## cubic Ga3Mg in No. 221, (1 1 1) surface plane, thickness t = 4.8 Å
BEEF-vdW results
remark: doubtful: it includes the strain energy of another functional's geometry
surface energy γ: 0.4 J/m^2

## AgInSe2 in R-3m, (11-20) surface, 9.9 Å film
DFT (LDA) results
remark: doubtful: it includes the strain energy of another functional's geometry
surface energy γ: 0.7 J/m^2

## orthorhombic Al8Ir2V in No. 71, (0 0 1) surface plane, thickness t = 11.1 Å
DFT (r2SCAN) results
surface energy γ: 2.1 J/m^2

## orthorhombic Mo2PtTi3 in No. 65, (0 1 0) surface plane, thickness t = 13.2 Å
MS-PBEl results
remark: doubtful: it includes the strain energy of another functional's geometry
surface energy γ: 2.3 J/m^2

## tetragonal CoSn4 in No. 142, (1 1 0) surface plane, thickness t = 8.7 Å
DFT (r2SCAN) results
surface energy γ: 0.6 J/m^2

## orthorhombic CoNbTa in No. 69, (1 1 0) surface plane, thickness t = 8.5 Å
r²SCAN+rVV10 results
remark: doubtful: it includes the strain energy of another functional's geometry
surface energy γ: 3.2 J/m^2

## WMoGe4 in P4/mmm, (110) surface, 9.3 Å film
hybrid DFT (HSE06) results
remark: doubtful: it includes the strain energy of another functional's geometry
surface energy γ: 2.0 J/m^2

## V6Mo in C2/m, (100) surface, 13.3 Å film
DFT (LDA) results
remark: doubtful: it includes the strain energy of another functional's geometry
surface energy γ: 3.2 J/m^2

## monoclinic Pd4PtRh in No. 12, (0 0 1) surface plane, thickness t = 12.6 Å
TM results
remark: doubtful: it includes the strain energy of another functional's geometry
surface energy γ: 2.6 J/m^2

## TiV2 in P63/mmc, (10-10) surface, 13.0 Å film
SOGGA results
remark: doubtful: it includes the strain energy of another functional's geometry
surface energy γ: 2.3 J/m^2

## orthorhombic Ag3InMg2 in No. 65, (0 1 0) surface plane, thickness t = 6.9 Å
hybrid DFT (HSE06) results
remark: doubtful: it includes the strain energy of another functional's geometry
surface energy γ: 0.7 J/m^2

## orthorhombic CuOSc3 in No. 63, (1 1 0) surface plane, thickness t = 12.5 Å
MACE-MPA-0 (machine-learned potential) results
surface energy γ: 1.4 J/m^2